LAK with a full core hole on r2SCAN geometries gives an O atom (of a hydroxyl; neighbours Zn at 1.97 Å (which has 4 O), Zn at 2.05 Å (4 O), In at 2.23 Å (6 O); H at 0.988 Å; 0.99 Å from the defect) at interstitial H (charge +1; as a hydroxyl; nearest metals In at 2.3 Å, Zn at 2.4 Å, Zn at 2.4 Å, Ga at 2.7 Å and In at 2.8 Å) in melt-quenched amorphous InGaZnO4 (quench rate 3 K/ps) (1 eV broadening, energy scale calibrated to ZnO's measured peak) (remark: not checked against measurements; a learned potential made the glass; includes a lasting rearrangement of the glass) a peak cross-section of the O K-edge absorption (1st of 2 peaks) of 1.17 Mb and a peak cross-section of the O K-edge absorption (2nd of 2 peaks) of 1.10 Mb.
PBEsol ΔSCF on r2SCAN+rVV10 geometries predicts that an O atom (in C5MoO5; bonded to C; 3.4 Å above the adsorbate-free surface's top heavy atom) of reacted Mo(CO)6 (split into C5MoO5 (on Mo and O) and CO (on Mo)) on O(2×1)/Mo(110) with threefold-hollow adsorption at θ_O = 0.5 (coverage 0.89 per nm²) (remark: its lab check passed, but had no case like this; other products may be lower) has a core-level O 1s binding energy (from the Fermi level, calibrated to one measured line) of 532.63 eV.
ωB97M-V//ωB97X-D3(BJ) gives an oxidative-addition intermediate for CuCl(g) + SiH2Cl2(g) → Cu(SiH2Cl)Cl2(g) (singlet, with both the old and the new bonds, off the path) (remark: not checked against measurements) an enthalpy at 298 K relative to the separated reactants of -80.0 kJ/mol.
r²SCAN predicts that S on O's site next to interstitial H in monoclinic HfO2 (P21/c) (charge +1, on the O site with 3 Hf at 2.04 to 2.14 Å, atom: Hf with 6 O at 2.04 to 2.27 Å and 1 S at 2.57 Å, 2.6 Å from the defect) has a Bader charge of Hf (ground state) of 2.59 e and a change in the Bader charge of Hf (from the perfect crystal) of -0.06 e.
B2GP-PLYP-D3(BJ)//ωB97X-D3(BJ) predicts that the gas-phase dissociative electron attachment e⁻ + SnO(OH)2 → SnO(OH)⁻ + OH (remark: not checked against measurements) has a thermochemical threshold energy at 0 K of 0.08 eV.
r2SCAN+rVV10//rev-vdW-DF2 predicts that the decomposition of surface-bound CH3CNHCH3 to surface-bound CH3CNHCH2 and hydrogen adatom on Rh(111) (remark: the same calculation in rev-vdW-DF2 missed its lab check; the slab's lower magnetic state isn't used) has an activation barrier from the adsorbed reactant of 0.82 eV.
r2SCAN+rVV10 predicts that the reaction Si-O + H2O → Si-OH + H-O of one molecule with one Si-O bond in amorphous SiO2 of ordinary density, built by bond switching (at one 1.63 Å bond picked for a low transition state, with the attacked Si bonded to 4 O, and the leaving O to 2 Si at an angle of 130° to the bond, before the molecule comes) (remark: the glass is a bond-switching model) has a Bader charge of the attacked Si of 3.26 e and a Bader charge of the leaving O of -1.62 e.
r2SCAN+SOC gives Cu4TlSe3 (P4/mmm) (r2SCAN structure) a mean Fermi velocity of 3.61 ×10⁵ m/s.